Relaxed structures from a DFT study of interstitial O near the interface of amorphous HfO2 on amorphous Al2O3

They can include metastable forms and reference structures, such as a clean host or a free molecule. Learned potentials proposed many of the starting structures, and made any amorphous part.

A periodic cell (Al52Hf40O159), relaxed in r2SCAN:
251
Lattice="11 0 0 0 11 0 0 0 23.3476" pbc="T T T"
Al 1.537 1.745 0
Al 3.337 7.2 0.017
O 10.702 10.944 0.069
O 0.793 4.517 0.157
Hf 0.051 6.545 0.245
Hf 1.202 9.505 0.346
O 2.367 0.216 0.518
Hf 4.787 2.316 0.46
O 9.714 3.055 0.55
O 3.781 5.502 0.546
O 7.146 7.263 0.621
Hf 8.219 1.805 0.778
Hf 4.556 10.002 0.97
Hf 8.101 8.945 1.088
O 1.766 7.652 1.151
O 10.079 8.221 1.171
O 4.453 7.851 1.329
O 8.599 10.977 1.517
O 7.483 4.989 1.604
O 1.095 2.026 1.721
O 6.341 9.823 1.798
Hf 5.38 5.849 1.861
O 4.416 1.157 1.999
O 5.093 3.777 1.96
O 10.181 5.637 2.021
Hf 0.082 3.798 2.193
O 0.91 9.876 2.396
O 7.058 1.767 2.578
O 3.455 9.95 2.628
Hf 2.367 0.729 2.778
O 1.651 4.468 3.064
Hf 2.904 8.02 3.067
Hf 10.679 8.367 3.167
O 8.455 9.036 3.177
Hf 8.441 5.273 3.346
O 3.92 6.307 3.332
Hf 7.396 10.911 3.375
O 6.609 6.474 3.503
O 9.563 3.494 3.567
Hf 5.309 2.648 3.67
O 1.19 7.199 3.695
O 3.504 1.834 4.145
O 9.435 6.969 4.193
O 7.096 3.966 4.345
O 8.979 0.572 4.489
O 1.271 0.881 4.46
O 4.519 4.243 4.612
Hf 2.618 5.185 4.621
Hf 7.47 7.944 4.739
O 6.359 9.754 4.722
O 3.216 8.563 4.946
O 10.777 9.168 5.004
O 6.467 1.553 5.136
Hf 8.402 2.518 5.07
Hf 10.778 0.119 5.497
O 1.916 3.529 5.576
Hf 5.72 5.565 5.648
O 7.753 6.05 5.755
O 5.763 7.593 5.873
Hf 4.645 9.289 6.024
O 4.183 0.27 6.083
Hf 2.638 1.641 6.109
O 10.054 5.089 6.136
O 1.325 6.067 6.052
Hf 10.524 7.187 6.097
O 10.293 2.096 6.196
O 8.581 8.611 6.233
O 3.814 5.884 6.468
O 1.423 0.028 6.841
O 8.096 3.181 6.922
O 4.35 2.821 6.995
Hf 0.636 4.134 7.016
Hf 5.658 1.243 7.184
O 0.916 8.214 7.327
O 9.906 10.63 7.419
O 7.735 0.826 7.493
O 6.275 5.018 7.528
Hf 8.422 5.117 7.495
Hf 7.927 9.838 7.592
Hf 2.551 6.961 7.668
O 5.885 10.123 7.688
O 1.603 2.437 7.838
O 3.699 8.704 7.839
O 9.59 6.93 7.868
Hf 9.427 1.802 8.094
O 10.067 3.811 8.427
O 1.492 5.34 8.407
Hf 0.649 9.941 8.371
Hf 4.881 4.034 8.625
O 3.864 0.795 8.661
O 6.004 2.356 8.922
O 4.117 5.904 9.294
O 10.994 0.827 9.376
O 8.396 9.248 9.382
Hf 4.279 9.933 9.42
O 8.37 5.484 9.546
Hf 2.21 1.661 9.616
O 3.182 3.518 9.684
O 2.124 10.347 9.753
O 2.23 7.316 9.93
Hf 9.43 7.334 9.874
O 10.993 8.682 9.922
O 8.849 2.182 9.998
O 5.792 8.453 10.009
Hf 2.181 5.233 10.294
O 5.854 10.946 10.417
Hf 9.578 4.055 10.523
O 0.782 3.79 10.56
O 5.615 3.987 10.781
Hf 5.601 1.894 10.874
Hf 4.534 7.138 10.862
O 10.524 6.046 11.013
Hf 7.241 9.602 11.07
O 3.717 1.5 11.247
O 3.641 8.96 11.234
Hf 10.185 0.844 11.297
Hf 1.523 8.89 11.356
O 8.37 7.865 11.502
O 1.281 1.448 11.591
O 8.238 0.27 11.768
O 8.241 4.428 12.047
O 3.207 5.946 12.004
O 6.133 6.49 12.021
O 10.16 2.699 12.117
Al 6.508 4.748 12.053
O 10.974 10.113 12.096
Al 0.868 3.176 12.229
Al 2.739 1.208 12.727
O 6.463 2.072 12.699
Al 10.738 6.27 12.774
O 1.11 7.445 12.828
Al 7.473 7.32 12.976
O 6.815 9.084 12.998
O 0.634 4.771 13.107
O 2.123 10.447 13.202
Al 8.113 1.32 13.328
O 2.242 2.91 13.361
O 9.059 6.327 13.566
Al 2.733 6.6 13.621
O 4.24 0.634 13.652
O 9.818 0.721 13.677
O 6.571 4.58 13.848
Al 0.334 10.658 13.862
Al 8.361 4.528 13.968
O 3.528 8.187 13.99
Al 5.617 1.537 14.195
O 8.624 2.795 14.296
Al 3.567 10.007 14.257
O 7.013 0.464 14.528
O 4.36 5.857 14.474
Al 1.52 4.083 14.679
O 6.737 7.278 14.734
Al 6.818 9.7 14.666
O 0.864 1.189 14.879
Al 10.217 2.102 14.908
Al 4.882 7.521 15.012
Al 5.372 4.602 15.119
O 1.943 5.834 15.07
O 10.819 9.61 15.189
O 10.831 3.791 15.345
O 5.164 9.482 15.294
O 5.207 2.797 15.382
O 8.22 9.15 15.595
O 8.42 5.178 15.792
O 3.045 10.787 15.775
Al 8.201 7.272 15.871
Al 2.186 1.334 16.039
O 2.403 3.189 15.987
O 9.977 7.054 16.199
O 9.644 1.185 16.311
Al 9.315 10.387 16.328
Al 10.25 5.167 16.432
Al 0.054 8.43 16.483
O 4.285 7.327 16.677
Al 2.294 6.256 16.806
O 5.839 4.876 16.871
Al 4.319 10.298 17.001
O 1.618 7.912 17.15
Al 5.495 2.39 17.151
O 5.285 0.718 17.3
O 7.241 2.831 17.334
Al 7.621 4.637 17.314
O 0.74 5.487 17.34
Al 8.497 1.626 17.539
O 7.344 7.155 17.465
O 10.342 9.672 17.608
O 7.993 10.948 17.577
O 2.495 1.545 17.747
Al 2.541 3.384 17.779
Al 5.602 7.617 17.802
O 9.609 4.367 17.941
O 3.199 5.168 17.902
O 5.501 9.332 18.023
O 2.933 10.071 18.208
O 4.412 3.156 18.422
Al 4.909 4.973 18.456
Al 2.09 8.656 18.687
Al 6.861 10.238 18.686
O 1.185 3.531 18.954
Al 0.17 5.025 19.011
O 7.612 5.102 19.049
O 9.118 2.044 19.103
O 5.324 6.582 19.172
Al 7.991 6.951 19.249
Al 10.675 10.373 19.205
Al 2.669 0.514 19.256
O 0.827 0.648 19.527
O 9.714 6.83 19.476
O 7.621 8.832 19.49
Al 8.834 3.826 19.573
O 0.644 8.973 19.674
O 3.048 7.932 19.945
O 1.115 6.24 19.954
O 6.678 0.438 20.06
Al 0.983 2.31 20.226
O 2.741 1.993 20.311
O 5.358 4.443 20.272
O 9.359 10.753 20.287
Al 3.973 3.215 20.398
Al 10.975 7.521 20.435
Al 8.243 1.276 20.493
O 3.784 10.659 20.531
O 10.3 4.149 20.556
O 7.835 3.04 20.836
Al 2.687 6.325 20.773
Al 5.721 6.096 20.988
O 7.275 6.961 20.998
O 2.993 4.554 21.125
Al 3.982 8.91 21.133
Al 5.286 0.324 21.249
Al 7.241 8.701 21.206
O 5.08 2.258 21.427
O 5.668 9.386 21.534
Al 6.398 3.505 21.628
O 4.335 6.991 21.712
O 0.531 2.388 21.979
Al 9.545 10.576 22.026
O 10.98 7.975 22.149
O 0.413 10.644 22.076
O 8.516 0.998 22.261
Al 10.401 3.853 22.383
O 6.386 5.104 22.422
O 1.965 6.382 22.431
O 8.386 9.296 22.42
O 9.449 5.492 22.735
O 3.144 9.001 22.78
Al 2.549 4.633 22.907
O 5.21 0.413 23.033
O 2.939 2.891 23.244
O 6.692 2.74 23.28
Al 7.785 5.72 23.338

A periodic cell (Al52Hf40O159), relaxed in r2SCAN:
251
Lattice="11 0 0 0 11 0 0 0 23.3476" pbc="T T T"
Al 3.273 7.251 0.023
O 0.771 4.576 0.177
Hf 0.002 6.562 0.335
Hf 4.727 2.282 0.445
O 9.735 3.072 0.534
Hf 1.319 9.743 0.469
O 2.551 0.352 0.551
O 3.7 5.553 0.556
O 7.041 7.265 0.613
Hf 8.234 1.818 0.79
Hf 4.548 10.025 1.003
O 1.683 7.746 1.144
Hf 8.02 8.949 1.102
O 9.936 8.144 1.197
O 4.401 7.872 1.359
O 8.588 10.967 1.511
O 7.478 5.012 1.612
O 1.085 2.039 1.737
Hf 5.351 5.872 1.847
O 5.065 3.788 1.928
O 6.299 9.823 1.895
O 10.184 5.632 2.023
O 4.508 1.156 2.061
Hf 0.085 3.796 2.195
O 0.737 10.031 2.377
O 7.135 1.808 2.63
O 3.295 9.961 2.57
Hf 2.414 0.845 2.806
O 1.637 4.49 3.089
Hf 2.883 8.006 3.083
Hf 10.617 8.467 3.157
O 8.442 9.074 3.207
O 3.899 6.297 3.332
Hf 8.433 5.292 3.354
Hf 7.401 10.934 3.407
O 6.592 6.496 3.502
Hf 5.356 2.677 3.647
O 9.566 3.514 3.569
O 1.131 7.294 3.684
O 3.538 1.895 4.165
O 9.427 6.995 4.175
O 7.097 3.982 4.345
O 9.003 0.583 4.504
O 1.321 0.902 4.489
O 4.548 4.255 4.616
Hf 2.651 5.15 4.643
Hf 7.472 7.954 4.75
O 6.388 9.778 4.786
O 3.251 8.587 4.929
O 10.762 9.199 5.023
O 6.482 1.561 5.136
Hf 8.417 2.528 5.058
Hf 10.805 0.144 5.505
O 1.927 3.518 5.591
Hf 5.736 5.571 5.659
O 7.766 6.048 5.741
O 5.774 7.597 5.893
O 1.348 6.072 6.036
Hf 4.662 9.297 6.044
O 4.203 0.279 6.077
Hf 2.663 1.648 6.144
O 10.069 5.096 6.116
Hf 10.548 7.196 6.071
O 10.312 2.117 6.198
O 8.592 8.593 6.25
O 3.828 5.882 6.479
O 1.44 0.034 6.858
O 8.107 3.189 6.912
O 4.365 2.833 7.001
Hf 0.638 4.139 7.014
Hf 5.677 1.254 7.18
O 0.933 8.219 7.317
O 9.915 10.643 7.415
O 7.746 0.836 7.488
O 6.294 5.027 7.536
Hf 8.441 5.124 7.487
Hf 7.934 9.846 7.581
Hf 2.561 6.962 7.675
O 5.891 10.139 7.706
O 1.606 2.446 7.847
O 3.705 8.708 7.847
O 9.626 6.92 7.857
Hf 9.435 1.808 8.09
O 10.073 3.821 8.422
O 1.496 5.346 8.406
Hf 0.653 9.941 8.373
Hf 4.894 4.043 8.631
O 3.856 0.804 8.655
O 6.012 2.357 8.925
O 4.118 5.91 9.293
O 10.997 0.829 9.377
O 8.4 9.246 9.369
Hf 4.28 9.947 9.425
O 8.379 5.49 9.539
Hf 2.205 1.669 9.624
O 3.192 3.523 9.686
O 2.125 10.351 9.756
O 2.239 7.319 9.937
Hf 9.44 7.333 9.862
O 0 8.682 9.921
O 8.857 2.187 9.992
O 5.792 8.46 10.009
Hf 2.183 5.232 10.296
O 5.852 10.95 10.425
Hf 9.582 4.057 10.519
O 0.792 3.774 10.551
O 5.615 3.991 10.777
Hf 5.597 1.897 10.875
Hf 4.53 7.147 10.861
O 10.538 6.042 11.002
Hf 7.245 9.6 11.062
O 3.713 1.497 11.248
O 3.642 8.969 11.239
Hf 10.184 0.845 11.296
Hf 1.525 8.895 11.362
O 8.378 7.865 11.49
O 1.279 1.441 11.597
O 8.238 0.274 11.759
O 8.236 4.424 12.034
Al 6.506 4.756 12.044
O 3.214 5.943 12.006
O 6.136 6.498 12.015
O 10.162 2.702 12.115
O 10.969 10.111 12.097
Al 0.871 3.171 12.226
Al 2.737 1.2 12.731
O 6.455 2.065 12.698
Al 10.746 6.266 12.766
O 1.115 7.444 12.828
Al 7.482 7.321 12.967
O 6.832 9.087 12.994
O 0.648 4.77 13.091
O 2.119 10.438 13.201
Al 8.106 1.315 13.325
O 2.243 2.901 13.362
O 9.065 6.316 13.548
Al 2.739 6.593 13.625
O 4.236 0.627 13.655
O 9.812 0.718 13.676
O 6.568 4.584 13.835
Al 0.328 10.654 13.864
Al 8.357 4.523 13.953
O 3.535 8.183 13.992
Al 5.614 1.529 14.198
O 8.614 2.791 14.29
Al 3.563 10 14.258
O 7.012 0.458 14.525
O 4.362 5.859 14.484
Al 1.52 4.066 14.674
O 6.744 7.288 14.727
Al 6.826 9.694 14.665
O 0.86 1.179 14.88
Al 10.208 2.094 14.905
Al 4.887 7.521 15.019
Al 5.377 4.599 15.116
O 1.942 5.817 15.065
O 10.813 9.609 15.194
O 10.822 3.784 15.315
O 5.171 9.483 15.299
O 5.212 2.798 15.375
O 8.22 9.155 15.613
O 8.402 5.177 15.776
O 3.042 10.769 15.778
Al 8.193 7.275 15.878
Al 2.183 1.315 16.043
O 2.393 3.172 15.992
O 9.971 7.047 16.179
O 9.641 1.188 16.319
Al 9.319 10.391 16.345
Al 10.219 5.146 16.405
Al 0.046 8.424 16.481
O 4.3 7.35 16.686
Al 2.248 6.215 16.805
O 5.844 4.859 16.867
Al 4.349 10.283 16.988
Al 5.493 2.392 17.147
O 1.611 7.883 17.138
O 5.269 0.725 17.278
Al 7.632 4.593 17.302
O 0.704 5.442 17.32
O 7.241 2.799 17.354
O 7.329 7.16 17.464
Al 8.52 1.623 17.578
O 10.361 9.681 17.62
O 8.021 10.943 17.615
O 2.482 1.525 17.753
Al 2.542 3.363 17.785
Al 5.602 7.627 17.812
O 9.554 4.285 17.888
O 3.189 5.161 17.897
O 5.545 9.343 18.048
O 2.971 10.052 18.203
O 4.412 3.158 18.418
Al 4.912 4.97 18.453
Al 2.127 8.636 18.658
Al 6.919 10.207 18.732
O 1.149 3.496 18.937
Al 0.116 4.973 18.979
O 7.579 5.067 19.037
O 9.15 2.012 19.152
O 5.333 6.582 19.179
O 9.699 6.729 19.246
Al 7.961 6.911 19.226
Al 10.712 10.348 19.237
Al 2.724 0.497 19.255
O 7.714 8.814 19.516
O 0.897 0.581 19.598
Al 8.792 3.798 19.579
O 0.651 8.902 19.623
O 1.118 6.196 19.887
O 3.052 7.93 19.947
O 6.753 0.409 20.107
Al 1.023 2.278 20.203
Al 10.92 7.429 20.196
O 2.773 2 20.286
O 5.346 4.444 20.289
Al 3.974 3.235 20.43
O 9.497 10.744 20.418
O 10.219 4.266 20.528
O 3.82 10.658 20.534
Al 8.328 1.228 20.576
Al 2.653 6.342 20.779
O 7.842 3.004 20.876
Al 5.707 6.1 21.008
O 7.289 6.943 20.999
O 2.974 4.583 21.15
Al 4.003 8.902 21.14
Al 7.297 8.696 21.232
Al 5.331 0.296 21.26
O 5.073 2.248 21.447
O 5.699 9.361 21.494
Al 6.4 3.483 21.66
O 4.315 7.004 21.731
O 0.542 2.536 21.895
O 10.5 7.755 21.928
O 0.003 9.101 22.225
Al 9.72 10.554 22.182
O 8.606 0.98 22.333
Al 10.379 3.912 22.349
O 6.363 5.093 22.438
O 1.875 6.494 22.404
O 8.346 9.364 22.488
O 9.42 5.512 22.762
O 3.179 9.06 22.802
Al 2.509 4.634 22.922
O 0.17 0.237 23.043
O 5.255 0.382 23.045
Al 1.373 1.684 23.31
O 6.663 2.713 23.314
O 2.877 2.894 23.253
Al 7.752 5.74 23.345

A periodic cell (Al52Hf40O159, charge +1, net moment 1 μB), relaxed in r2SCAN:
251
Lattice="11 0 0 0 11 0 0 0 23.3476" pbc="T T T"
Al 3.266 7.247 0.027
O 0.765 4.571 0.178
Hf -0.001 6.556 0.327
Hf 4.723 2.281 0.443
O 9.73 3.069 0.535
Hf 1.309 9.728 0.461
O 2.545 0.332 0.576
O 3.694 5.548 0.561
O 7.035 7.259 0.62
Hf 8.232 1.814 0.791
Hf 4.537 10.023 1.012
Hf 8.016 8.943 1.094
O 1.682 7.739 1.15
O 9.94 8.148 1.19
O 4.391 7.872 1.366
O 8.586 10.964 1.521
O 7.473 5.009 1.609
O 1.071 2.024 1.741
Hf 5.348 5.868 1.839
O 5.064 3.788 1.932
O 6.299 9.823 1.883
O 10.18 5.63 2.025
O 4.506 1.163 2.066
Hf 0.074 3.785 2.183
O 0.761 10.015 2.387
O 3.331 9.961 2.625
O 7.142 1.808 2.654
Hf 2.406 0.83 2.808
O 1.642 4.471 3.068
Hf 2.877 8.007 3.094
Hf 10.617 8.456 3.147
O 8.435 9.063 3.205
Hf 8.433 5.289 3.341
O 3.898 6.298 3.339
Hf 7.4 10.921 3.393
O 6.588 6.484 3.512
Hf 5.347 2.666 3.642
O 9.559 3.511 3.569
O 1.125 7.282 3.678
O 3.53 1.884 4.172
O 9.418 6.993 4.18
O 7.09 3.988 4.353
O 8.988 0.578 4.521
O 1.311 0.892 4.498
O 4.541 4.244 4.611
Hf 2.643 5.133 4.612
Hf 7.46 7.951 4.747
O 6.362 9.769 4.764
O 3.224 8.532 4.978
O 10.749 9.195 5.016
Hf 8.402 2.529 5.053
O 6.466 1.573 5.169
Hf 10.786 0.135 5.499
O 1.907 3.514 5.584
Hf 5.742 5.561 5.641
O 7.764 6.051 5.759
O 5.753 7.584 5.885
O 1.345 6.075 6.01
Hf 4.66 9.298 6.029
O 4.193 0.279 6.104
Hf 2.649 1.648 6.128
O 10.063 5.099 6.131
Hf 10.521 7.2 6.067
O 10.31 2.116 6.206
O 8.574 8.606 6.252
O 3.83 5.818 6.501
O 1.448 0.028 6.865
O 8.1 3.185 6.917
O 4.344 2.839 7.007
Hf 0.627 4.132 7.007
Hf 5.671 1.262 7.189
O 0.902 8.227 7.301
O 9.924 10.641 7.42
O 7.736 0.828 7.543
Hf 8.43 5.12 7.495
O 6.282 5.058 7.559
Hf 2.551 6.959 7.583
Hf 7.945 9.839 7.613
O 5.89 10.123 7.713
O 3.689 8.699 7.841
O 1.611 2.445 7.854
O 9.6 6.927 7.864
Hf 9.438 1.802 8.087
O 10.066 3.817 8.427
O 1.47 5.377 8.393
Hf 0.688 9.953 8.362
Hf 4.84 4.08 8.592
O 3.888 0.807 8.7
O 5.99 2.422 8.913
O 3.976 6.037 9.294
O 0.01 0.812 9.386
O 8.467 9.255 9.399
Hf 4.309 9.919 9.407
Hf 2.207 1.68 9.637
O 8.382 5.489 9.563
O 3.17 3.579 9.691
O 2.147 10.355 9.781
Hf 9.433 7.298 9.87
O 1.959 7.421 9.876
O 8.876 2.173 10.006
O 5.862 8.45 10.006
O 0.058 8.615 9.955
Hf 2.095 5.242 10.295
O 0.802 3.71 10.528
Hf 9.588 4.036 10.525
O 5.85 10.948 10.463
Hf 5.578 1.919 10.847
O 5.584 4.055 10.775
Hf 4.695 7.079 10.888
O 10.599 6.006 10.976
O 3.652 8.821 11.149
Hf 7.283 9.617 11.082
Hf 10.187 0.865 11.305
O 3.704 1.549 11.258
Hf 1.538 8.953 11.437
O 8.433 7.876 11.515
O 1.282 1.426 11.617
O 8.245 0.291 11.77
O 3.185 6.04 11.926
O 8.261 4.393 12.043
O 6.235 6.465 12.04
O 10.182 2.716 12.135
Al 6.538 4.702 12.07
O 10.958 10.117 12.098
Al 0.895 3.161 12.232
Al 2.746 1.21 12.741
O 6.446 2.099 12.673
Al 10.772 6.261 12.754
O 1.11 7.466 12.837
O 0.723 4.788 13.048
Al 7.547 7.319 12.995
O 6.854 9.079 12.996
O 2.134 10.414 13.176
Al 8.106 1.33 13.327
O 2.265 2.903 13.367
O 9.106 6.292 13.536
O 4.239 0.622 13.643
Al 2.748 6.607 13.606
O 9.815 0.725 13.674
O 6.593 4.574 13.854
Al 0.322 10.664 13.874
Al 8.382 4.521 13.977
O 3.554 8.191 13.963
Al 5.608 1.548 14.18
O 8.615 2.787 14.301
Al 3.581 9.999 14.264
O 4.38 5.863 14.423
O 7.002 0.471 14.502
Al 1.542 4.077 14.673
O 6.771 7.281 14.728
Al 6.832 9.71 14.664
O 0.874 1.18 14.863
Al 10.215 2.101 14.903
Al 4.906 7.522 15
Al 5.379 4.606 15.111
O 1.966 5.826 15.056
O 10.82 9.613 15.195
O 10.825 3.808 15.272
O 5.178 9.481 15.286
O 5.198 2.806 15.362
O 8.223 9.17 15.613
O 8.414 5.183 15.778
O 3.041 10.767 15.771
Al 8.196 7.294 15.904
Al 2.186 1.316 16.045
O 2.388 3.173 15.994
O 9.973 7.058 16.18
O 9.655 1.195 16.321
Al 10.223 5.154 16.402
Al 9.323 10.399 16.355
Al 0.054 8.43 16.485
O 4.312 7.337 16.661
Al 2.257 6.22 16.804
O 5.846 4.864 16.858
Al 4.346 10.289 16.994
Al 5.494 2.396 17.136
O 1.62 7.887 17.137
O 5.273 0.728 17.255
O 7.242 2.801 17.336
Al 7.635 4.591 17.298
O 0.711 5.442 17.309
O 7.326 7.166 17.471
Al 8.523 1.629 17.576
O 10.366 9.685 17.62
O 8.023 10.948 17.613
O 2.488 1.523 17.752
Al 2.548 3.364 17.788
Al 5.596 7.627 17.809
O 9.561 4.284 17.882
O 3.195 5.162 17.894
O 5.544 9.345 18.04
O 2.971 10.053 18.203
O 4.418 3.158 18.411
Al 4.918 4.969 18.453
Al 2.126 8.638 18.663
Al 6.92 10.208 18.731
O 1.152 3.496 18.934
Al 0.119 4.971 18.973
O 7.578 5.063 19.031
O 9.142 2.017 19.152
O 5.331 6.584 19.177
O 9.695 6.726 19.241
Al 7.956 6.909 19.23
Al 10.713 10.351 19.241
Al 2.722 0.498 19.259
O 7.709 8.813 19.517
O 0.897 0.584 19.599
Al 8.793 3.8 19.581
O 0.649 8.902 19.623
O 1.118 6.196 19.882
O 3.051 7.93 19.95
O 6.748 0.41 20.107
Al 1.023 2.281 20.204
Al 10.916 7.426 20.19
O 2.774 2.002 20.286
O 5.346 4.444 20.288
Al 3.974 3.236 20.434
O 9.493 10.748 20.416
O 10.224 4.264 20.525
O 3.814 10.658 20.538
Al 8.324 1.23 20.577
Al 2.648 6.341 20.781
O 7.848 3.01 20.887
Al 5.698 6.1 21.01
O 7.284 6.94 21.003
Al 3.998 8.901 21.145
O 2.973 4.582 21.155
Al 7.29 8.695 21.231
Al 5.327 0.293 21.264
O 5.072 2.25 21.454
O 5.694 9.36 21.499
Al 6.4 3.483 21.664
O 4.308 7.003 21.736
O 0.538 2.529 21.898
O 10.492 7.749 21.923
O 10.996 9.095 22.217
Al 9.717 10.551 22.177
O 8.601 0.975 22.337
Al 10.375 3.906 22.344
O 6.351 5.091 22.444
O 1.867 6.49 22.407
O 8.342 9.362 22.486
O 9.416 5.507 22.762
O 3.169 9.058 22.807
Al 2.504 4.626 22.925
O 0.166 0.229 23.044
O 5.239 0.38 23.05
Al 1.367 1.674 23.313
O 6.662 2.711 23.322
O 2.868 2.884 23.258
Al 7.746 5.739 23.339
